Calculated properties

Calculations on SiHCl₂ adsorbed on silicon-terminated CoSi₂(111) with a precoverage of 4.0 cyclopentadienyl per nm² (slab area 1.49 × 10⁻¹⁴ cm² per cell) with rev-vdW-DF2 (remark: the layer has a lower arrangement that the search missed) yield a q_Bader(ads) of -0.24 e, a ΔΦ_ads of 0.41 eV and a wavenumber of the stiffest harmonic adsorbate mode of 2073 cm-1.

Calculations on TaAl₃ (I4/mmm) (D0_22 structure, biaxial tension in (110) with ε₁₁ = ε₂₂, σ₃₃ = 0 along the plane normal) with DFT (r2SCAN) (remark: not checked against measurements; in r2SCAN an instability sets in before the peak) yield an ideal biaxial tensile strength σid (first peak in true stress) of 26.0 GPa, a biaxial engineering strain ε_peak corresponding to the peak stress of 18 % and an ideal strength normalized by the biaxial modulus of 0.071.

Calculations on a Cl atom (in Cl3Ti; bonded to Ti, and to Ga of the surface; one of 2 alike) of the adsorbed product of the step TiCl4 → TiCl3* + Cl* on pristine β-Ga₂O₃(010) (surface coverage 0.73 nm⁻²) with PBEsol ΔSCF on r2SCAN+rVV10 geometries (remark: not checked against measurements; the surface is metastable, as it has a lower form; the product may have lower forms) yield a ΔBE(Cl 2p3/2) vs. Cl bonded to Ti in TiCl₄(g) of -0.89 eV.

Calculations on gaseous WCl5(OtBu) (name: (tert-butoxo)pentachlorotungsten) with binary-encounter-Bethe (BEB) theory on G0W0 levels//ωB97X-D3(BJ) (remark: not checked against measurements) yield a peak electron-impact TICS of 35.2 Å² and an electron energy E_max at peak ionization cross section of 72 eV.

With DD-r2SCAN, we obtain for the complex formed by a gallium vacancy defect and substitutional cadmium on the gallium site (Vac_Ga–Cd_Ga) in GaN (spin state with total moment 2 μB for defect charge 0 and 3 μB for defect charge -1, metastable form of the defect at charge 0) (remark: the same atoms are lower as another defect; may be a broken-symmetry spin state; the spin is unsure; the carrier's state changes on the way, so the curve is extrapolated; the carrier changes its orbital on the way; from an extrapolated curve; such barriers missed their lab check, and real ones can be far lower) an Eb,n (classical, CC diagram, q = 0 before capture) of 1.97 eV.

With rev-vdW-DF2, we obtain for an ordered monolayer of C6H6O (R-OH → RO* + H*, R = phenyl, H* on a surface anion) on bare α-Al2O3(1-102) (4.11 molecules per nm², 2 per cell) (remark: not checked against measurements) a ΔE_rxn per molecule (vs uncoated surface + gas, negative if favourable) of -2.10 eV and a reaction energy per unit area relative to the uncoated surface and gas-phase molecules (negative = favorable) of -8.6 eV/nm².

With CCSD(T)//ωB97X-D3(BJ), we obtain for the gas-phase dissociative ionization e⁻ + SnMe2(OMe)2 → SnMe2(OMe)⁺ + OCH3 + 2 e⁻ (remark: not checked against measurements) a thermochemical threshold at 0 K of 10.12 eV.

Calculations on an H atom (of a hydroxyl; nearest O at 0.979 and 2.14 Å; its O has Ga at 1.90 Å (which has 4 O), Ga at 1.94 Å (4 O)) at interstitial H (charge +1; as a hydroxyl; nearest metals Ga at 2.4 Å, Ga at 2.4 Å, Ga at 3.0 Å, Ga at 3.1 Å and In at 3.4 Å) in amorphous In-Ga oxide (In:Ga = 1:2) with DFT (r2SCAN) (remark: such values missed their lab check, which had only other elements; a learned potential made the glass) yield a ²H quadrupolar coupling constant (C_Q) of 0.254 MHz and an EFG asymmetry parameter η of 0.13.

Calculations on substitutional ruthenium on the magnesium site (Ru_Mg) in ordered Mg₀.₁₂₅Zn₀.₈₇₅Se (F4̄3m) (chemically ordered alloy, elemental reservoirs (Δμi = 0 for all species)) with hybrid DFT (HSE06) (remark: a hybrid suits this metal reservoir poorly; not checked against measurements) yield a defect formation energy at mid-gap of 3.81 eV, a q minimizing the formation energy E_f(q) at EF = Eg/2 above the VBM of 0.00 e, an E_form at the VBM (q = +2) of 2.40 eV, an E_form at the VBM (q = +1) of 2.86 eV, an E_form at the VBM (q = 0) of 3.81 eV and an E_form at the VBM (q = -1) of 5.75 eV.

Calculations on the protolytic elimination of HCl from SiHCl(OCH₃)₂ + CH₃OH to form SiH(OCH₃)₃ in the gas phase with r2SCAN-D4//ωB97X-D3(BJ) yield a ΔrH(298 K) of -8.0 kJ/mol.

With optB88-vdW//rev-vdW-DF2, we obtain for the reaction Ir(EtCp)(cod)* → Ir(EtCp)* + cod* on Ir(111) precovered with 3.7 CO per nm² (1.61 nm² cell, cod: 1,5-cyclooctadiene) (remark: the same calculation in rev-vdW-DF2 missed its lab check on clean surfaces' barriers; the barrier may be too high, as the path starts above the reactants' lowest state; a lower path, on which other bonds change too, may exist; DFT didn't follow the whole path; it binds differently on the clean surface; the clean surface's value is doubtful) a TS energy shift, covered minus clean surface, gas-referenced of 0.03 eV.

With optB86b-vdW on r2SCAN geometries, we obtain for palladium diffusion by exchange with a vacancy in IrSi (Pnma) (substitutional on the Si site, paired with a Si vacancy, b < a < c setting) (remark: not checked against measurements; an upper bound; activation energies built on it missed their lab check) an Em along [010] of 0.77 eV, an upper-bound activation energy for migration in three dimensions of 1.82 eV and an energy of the highest solute–vacancy exchange transition state above the lowest-energy solute–vacancy pair of 0.16 eV.

Calculations on a vacuum-separated Hf₀.₅Zr₀.₅O₂ (101) slab containing 8 cation planes and constructed from the non-centrosymmetric orthorhombic structure (space group Pca2_1) (polar axis ∥ c, Hf–Zr alternating planes, +1.5% biaxial strain, 1(OH⁻ on +P face + H⁺ on −P face) per 38 Å²) with r2SCAN+rVV10 (remark: not checked against measurements) yield a bulk-normalized polar displacement at the slab center (component along the bulk polarization) of 105 %, a magnitude of the cation off-centring relative to the anions, parallel to the surface, at the centre of the film of 0.200 Å and a u_cation − u_anion at the slab center, projected on the normal pointing to the positive face of 0.206 Å.

Calculations on a random distribution of Rh on the Al sublattice of Al₃Sc (Pm3̄m) (12.0 defects per 100 lattice sites, i.e. 16% of the Al sublattice) with r2SCAN on PBEsol geometries yield an electronic density of states at the Fermi energy, N(EF) of 0.42 states/(eV atom).

Calculations on Cl:CdS in the wurtzite (P6₃mc) phase at [Cl] = 1.2×10²¹ cm⁻³ (6.25% of the S sites) (periodic dopant array, charge state q = 0, cell fixed to the undoped r2SCAN+rVV10 lattice, no SOC) with DFT (r2SCAN) (remark: the same calculation in HSE06 missed its lab check) yield an εF − εv of 2.858 eV, a doping-induced increase in optical bandgap of 1.428 eV, an electron effective mass from the plasma frequency of 0.515 m0 and an ωp (unscreened) of 1.83 eV.

With DFT (r2SCAN), we obtain for substitutional zinc on the zirconium site (Zn_Zr) in baddeleyite (ZrO₂) (total spin moment of 1 μB in the -1 charge state and 0 μB in the -2 charge state) (remark: one charge is never the lowest (negative U); such barriers missed their lab check, and real ones can be far lower) an Eb,n (classical, CC diagram, q = -1 before capture) of 1.10 eV.

Calculations on the band of the Si-O stretch of O bonded to Hf and Si (mixed with the Hf-O stretch of O bonded to Hf and Si; one mode per cell) at the reacting site after the step O-Hf(C5H5)(NMe2)(OH)* + H2O → O-Hf(C5H5)(OH)2* + HNMe2 (earlier: HfCp(NMe2)3 binds at O-H and loses NMe2 as HNMe2, then H2O replaces the grafted group's NMe2 with OH, releasing HNMe2) on SiO₂(101) (α-cristobalite, 4.9 single silanols/nm²) (computational cell 1.6 nm² in area) with r2SCAN+rVV10 (remark: the product may have lower forms) yield a ⟨d⟩ of the stretching bonds of 1.599 Å, a bond-projected interatomic force constant in Cartesian coordinates of 28.2 eV/Å² and a weight of the assigned motion in the band of 68 %.

With DFT-PBEsol, we obtain for Zr on Mg's site in MgO (Fm-3m) (charge +1, 1 unpaired electron) (remark: sensitive to a small gap between the defect's levels) an on-site IFC of Zr (softest axis) of 22.1 eV/Å², an intermediate principal on-site spring constant k_mid of zirconium of 24.3 eV/Å² and an on-site force constant of Zr along the stiffest direction of 24.3 eV/Å².

With CCSD(T)//ωB97X-D3(BJ), we obtain for the gas-phase ion-pair formation e⁻ + HfF2(NMe2) → HfF2⁻ + NMe2⁺ (rearranged) + e⁻ (remark: not checked against measurements) a thermochemical threshold at 0 K of 8.78 eV.

With r2SCAN with HSE06 band edges, we obtain for substitutional fluorine on the selenium site (F_Se) in ordered ZnSe₀.₂₅S₀.₇₅ (P4̄3m) (chemically ordered alloy, elemental reservoirs (Δμi = 0 for all species)) (remark: not checked against measurements) a defect formation energy at mid-gap of -1.16 eV and a q minimizing the formation energy E_f(q) at EF = Eg/2 above the VBM of 1 e.

With r2SCAN+rVV10, we obtain for an O atom (in CO; bonded to C, and to 3 Ta of the surface) of reacted CO2 (split into CO (on Ta) and O (on Ta)) on bare Ta(110) surface (surface coverage 0.81 nm⁻²) (remark: other products may be lower) a length of the O–C bond of 1.35 Å, a minimum O–Ta bond distance to the substrate of 2.19 Å, a maximum O–Ta bond distance to the substrate of 2.30 Å and a z coordinate relative to the highest non-hydrogen atom of the slab without adsorbate of 1.4 Å.

With rev-vdW-DF2, we obtain for the reaction NiCpN* → NiN* + (Cp)* on Al-terminated Ni2Al3(10-11) (remark: this method puts whole depositions too far uphill) a ΔE_rxn (species adsorbed separately) of 0.68 eV.

With rev-vdW-DF2, we obtain for the reaction Ni(iPr-dad)2* → Ni(CH3CH(CH3)NCHCHNC(CH3)CH3)(iPr-dad)* + H* on Ni/Si-terminated NiSi(111) precovered with 1.3 N(CH3)2 per nm² (1.54 nm² cell, iPr-dad: 1,4-diisopropyl-1,4-diazabutadiene) a transition-state C–H bond length for the bond being broken of 1.72 Å, a ν_imag of the transition state (magnitude, slab frozen) of 459 cm-1, a net Bader charge of the adsorbate at the transition state of -0.32 e and a change in forward activation energy on including zero-point energy of -0.20 eV.

Calculations on boron in an interstitial position (Bᵢ) in GeAsSe (Pnna) with r2SCAN+rVV10 with HSE06 band edges (remark: a lower state may be missing; a charge may not be stable; a further charge may be stable) yield a minimum stable charge q_min of -3 e.

With HSE06 on r2SCAN geometries, we obtain for a Zn atom (bonded to 4 O; 3.01 Å from the defect) at interstitial H (charge -1; as a hydroxyl; nearest metals Zn at 2.2 Å, Zn at 2.2 Å, Zn at 2.6 Å, In at 2.7 Å and In at 2.9 Å) in a-In-Zn-O (cation ratio In:Zn = 1:2) (remark: such values missed their lab check; a learned potential made the glass; it may ionize in a larger cell; metals trap two of the electrons, and in HSE06 such forms are almost never as stable as charge +1) a ⁶⁷Zn quadrupolar coupling constant C_Q of -13.4 MHz.

With r2SCAN+rVV10, we obtain for a C atom (in C12H30N4W; bonded to 3 H and C; 4.7 Å above the adsorbate-free surface's top heavy atom; one of 3 alike) of reacted W(NtBu)2(NMe2)2 (turned into C12H31N4OW (with OH from the slab, on Hf and O)) on hydroxylated m-HfO₂(1̄11) with terminal and bridging OH coverages of 2.3 and 2.3 nm⁻² (surface coverage 0.57 nm⁻²) (remark: other products may be lower) a length of the C–H bond of 1.09 Å and a bonded C–C distance of 1.54 Å.

With DFT (r2SCAN), we obtain for an O atom (bonded to 3 In at 2.07 to 2.12 Å) in a-In-Ga-O (cation ratio In:Ga = 2:1) (melt-quench model no. 3, without defects) (remark: such values missed their lab check; a learned potential made the glass) a ¹⁷O quadrupole coupling C_Q (eQV_zz/h) of 6.32 MHz and an EFG asymmetry parameter η of 0.07.

With PBEsol at r2SCAN's lattice, we obtain for N on P's site next to a vacancy of P in zinc-blende InP (F-43m) (charge -1, C1 symmetry, local vibrational mode: the 2nd highest of 3) a harmonic wavenumber for a supercell of 64 lattice sites with single-k-point sampling of 456 cm-1.

Calculations on SiF₄ on an initially clean (110) surface of In₀.₅Ga₀.₅As (adsorbed without dissociation, 0.69/nm²) with rev-vdW-DF2//r2SCAN+rVV10 (remark: the same calculation in r2SCAN+rVV10 missed its lab check; the alloy is an ordered stand-in) yield an E_ads (negative for stable adsorption) of -0.27 eV.

Calculations on a Zn atom (bonded to 4 O; 3.94 Å from the defect) at interstitial H (charge -1; as H on metal; nearest metals Zn at 1.6 Å, Zn at 2.0 Å, Zn at 3.2 Å, Ga at 3.2 Å and Zn at 3.5 Å) in amorphous Ga-Zn oxide (Ga:Zn = 1:1) with HSE06 on r2SCAN geometries (remark: such values missed their lab check; a learned potential made the glass; usually not the lowest form at this charge) yield a ⁶⁷Zn quadrupolar coupling constant C_Q of 19.5 MHz.

Calculations on an oxygen vacancy defect (Vac_O) in cubic Sc₂O₃ (Ia3̄) (total spin moment of 0 μB in the +2 charge state and 1 μB in the +1 charge state) with HISS + one-dimensional multiphonon theory with HSE06 coupling (remark: other routes probably dominate; depends on where the coupling is taken; such values missed their lab check badly, and real capture can be far faster) yield a σn (direct multiphonon, 300 K, q = +2) of 2.3e-18 cm².

Calculations on a bilayer of MoSSe (Se-Mo-S from the bottom) on MoSSe (S-Mo-Se from the bottom) midway between AbA BcB and AbA CaC stacking (under a vertical pressure of 4 GPa, sites lettered from the bottom, anions in capitals) with HSE06-D3(BJ) on r2SCAN+rVV10 geometries (remark: not checked against measurements; sensitive to the layer spacing, which this method didn't relax) yield a ΔH relative to AbA BcB of 52.63 meV per unit cell.